Task: estimate the CCSD(T)//ωB97X-D3(BJ) result for gaseous AlCl2(dmp) (name: dichloro(3-dimethylaminopropyl)aluminium) (remark: not checked against measurements; the ion is at best metastable).
Answer: anion vertical electron detachment energy (VEDE) 1.47 eV

Q: What does B2GP-PLYP-D3(BJ)//ωB97X-D3(BJ) give for gaseous VCpF (name: (cyclopentadienyl)fluorovanadium) (remark: not checked against measurements; a ground state's spin is unsure; the ion is at best metastable)?
A: The anion vertical electron detachment energy (VEDE) is 0.25 eV.